Mg3CdN (Pm-3m) | SevenNet-0 (machine-learned potential) | B0 64 GPa
ZrWC₂ (P-6m2), (0001) in-plane biaxial strain of -1% | PET-OMat-S (machine-learned potential) | elastic strain energy 3.854 meV per atom | ⟨σ∥⟩ (tension positive) -5.176 GPa